Simulation summary

HgLiRbKF6 (space group F-43m); r2SCAN-L; formation energy per atom -2.27 eV atom⁻¹
HgAg2SiOSe3 (space group Cm); DFT (PBEsol); formation energy per atom -0.45 eV atom⁻¹
Rh12Mn2WCr (space group I4/mmm); DFT (PBEsol); formation energy per atom -0.17 eV atom⁻¹
FeMn3ScLuC4 (space group C2); r2SCAN meta-GGA; formation energy per atom -0.25 eV atom⁻¹